{"compound": "clean wurtzite ZnO(101̄0)", "system": "surface Zn atom (bonded to 3 O, and to F of the adsorbate; 0.1 Å above the adsorbate-free surface's top heavy atom; Zn-O 1.96 to 2.09 Å, Zn-adsorbate F 1.90 Å) beside reacted NF3 (split into FN (on O) and 2 × F (on Zn)), surface coverage 0.75 nm⁻²", "method": "HSE06 ΔSCF on r2SCAN+rVV10 geometries", "remark": "its lab check passed, but had no case like this; its calibration, in a metal, may not carry over; other products may be lower", "core-level Zn 2p3/2 binding energy (from the vacuum level of the adsorbate-free surface, calibrated to one measured line) [eV]": 1026.95}